Computed values

crystal & space group & theory & elastic constant C44 [GPa] & Poisson's ratio (Hill average) & longitudinal speed of sound in a polycrystal [km/s] & transverse speed of sound in a polycrystal [km/s] & elastic Debye temperature [K] \\
\hline
ZrRuCu$_2$ & P4/mmm, #123 & PET-OMat-S (machine-learned potential) & 95.74 & 0.307 & 5.442 & 2.869 & 390.3 \\